Simulation summary

HSE06 gives the Co interstitial (Co_i) in monoclinic HfO2 (charge +3, spin 1, about Ci symmetry, nucleus: Co with 4 O at 1.82 to 1.84 Å and 2 Hf at 2.59 Å, part of the defect and with the most spin) (remark: transition-metal guests' couplings missed their lab check; the orbital term is left out, and may be large) a ⁵⁹Co isotropic hyperfine parameter a of 80.3 MHz and an anisotropic ⁵⁹Co hyperfine parameter b (A∥ = a + 2b) of -32.0 MHz.